DFT results

When a V4C3(0 1 0) slab (space group Cmmm) is calculated with r2SCAN, the surface energy γ is 2.2 J/m2.
When Sr3P14 (space group P2_1/c) (temperature: 600, bands: hse06, doping: 19) is calculated with Boltzmann transport at a constant relaxation time (r2SCAN's bands fitted to HSE06's, with spin-orbit coupling), the p-type Seebeck coefficient S (10¹⁹ cm⁻³, 600 K, CRTA) is 555 μV/K, the hole conductivity effective mass at 600 K and a carrier concentration of 10¹⁹ cm⁻³ is 3.41 m₀, the N_v*K* (p-type, 10¹⁹ cm⁻³, 600 K) is 1.1, the peak thermoelectric power factor (PF) for holes at 600 K with a constant relaxation time of 10 fs is 19.2 μW/(cm K²), the (S²σ)_max for hole doping along the highest-PF axis (CRTA, τ = 10 fs, T = 600 K) is 21.9 μW/(cm K²) and the ratio of the maximum p-type power factor along the best axis to the worst-axis power factor at the same carrier concentration and 600 K is 1.4.
We ran an optimally tuned hybrid (PBE-based) on In2Ga4O9 (space group C2/m) and found that its short-range HFX fraction α_SR (tuned) is 27.8 % and its Wannier spread Ω of the orbital used for tuning is 0.92 Å².
We ran HSE06 on RbNTeO3F4 (space group P-1) and found that its net spin moment is 0.0 μB per atom.